With r2SCAN+rVV10, we obtain for BaAg2(O2)Br2 (#139) a magnetization M of 0.00 μB per atom.
Calculations on Y5Bi2O6F9 (#8) with DFT-r2SCAN yield a magnetization M of 0.00 μB per atom.
With r2SCAN+rVV10, we obtain for Lu2PoS2 (#71) a magnetization M of 0.00 μB per atom.
Calculations on Cu2GaAlS4 (I-4) with DFT-r2SCAN yield a magnetization M of 0.00 μB per atom.
Calculations on wurtzite zinc telluride with HSEsol yield a magnetization M of 0.00 μB per atom.
Calculations on La2AsCl2 (#166) with DFT (LDA) yield a magnetization M of 0.00 μB per atom.
With DFT-HSE06, we obtain for Bi12SnO20 (#197) a magnetization M of 0.00 μB per atom.
With r2SCAN+rVV10, we obtain for Zn4Al4Sb3AsTe4 (Pm) a magnetization M of 0.00 μB per atom.
Calculations on caesium aluminate (#10) with r2SCAN0 yield a magnetization M of 0.00 μB per atom.
Calculations on Pr3HfAs2F7 (P-3m1) with DFT-r2SCAN (remark: 4f moments left out) yield a magnetization M of 0.00 μB per atom.
With DFT-r2SCAN, we obtain for ordered PtHg0.25Zn0.75 (#47) a magnetization M of 0.00 μB per atom.
Calculations on Tl2CdTaS2 (#160) with r2SCAN+rVV10 yield a magnetization M of 0.00 μB per atom.